DFT results

Crystal, Symmetry, System, Theory, Result, measured
(100)-oriented orthorhombic bismuth selenide Bi2Se3 surface, #62, -, r2SCAN+rVV10, electron affinity E_ea calculated with a semilocal XC functional 4.16 eV; ionisation energy I at the semilocal level 5.35 eV, -
cubic PtAg3 intermetallic, #221, -, r2SCAN, incompressibility 137 GPa, -
AlZr3C2 MAX phase, -, -, PBEsol, calculated energy band gap 0.0 eV, -
tetragonal copper cadmium aluminum telluride CuCd2AlTe4, #121, -, r2SCAN, high-frequency dielectric constant ε_∞ (r2SCAN) 8.12, -
Y12Pd5In, Immm, -, r2SCAN, incompressibility 62 GPa, -
hexagonal hafnium tantalum aluminum carbide HfTaAlC, #187, -, r2SCAN, incompressibility 177 GPa, -
tetragonal VPt2Be intermetallic, #123, -, r2SCAN, V/N 13 Å³/atom, -
tetragonal titanium cobalt beryllium boride Ti2Co5BeB2, #127, -, r2SCAN, V/N 10 Å³/atom, -
zinc-blende BePo, -, -, r2SCAN+rVV10, calculated density 7.22 g cm⁻³; ΔE vs. competing phases -111 meV per atom; energy of cohesion 3.28 eV/atom, density 7.3 g/cm³ (sphalerite)
cubic DyAg2In intermetallic, #225, -, "r2SCAN, with faces that a learned potential relaxed and DFT didn't", 5 nm particle formation energy from slabs optimized with a machine learning potential rather than DFT -0.208 eV/atom, -
antifluorite Be2C, -, -, HSE06, calculated energy band gap 1.9 eV, -
SrCaZn2, Pmc21, (010) surface, r2SCAN, specific surface energy 0.6 J m-2, -